Calculated properties

| Formula | Space group | System | Theory | 589 nm reflectivity [%] | n at 589 nm | Extinction coefficient at 589 nm | n at 193 nm | Extinction coefficient at 193 nm |
|---|---|---|---|---|---|---|---|---|
| trigonal Rb2MoF6 (rubidium molybdenum fluoride) | P-3m1, #164 | in the unit cell of Cs2MoF6 | PBEsol | 5.290 | 1.597 | 0.000 | 1.292 | 0.836 |
| hexagonal Ni2SnSb (nickel tin antimonide) | P-6m2, #187 | +1.5% biaxial strain parallel to (11-20) | r2SCAN | 53.90 | 2.566 | 3.090 | 1.104 | 2.107 |
| Ti2InGe | P4/mmm | - | PBEsol | 59.52 | 2.577 | 3.559 | 1.110 | 2.724 |
| Sr2GePtO6 | Fm-3m | - | EV93 | 19.93 | 2.570 | 0.306 | 1.691 | 0.696 |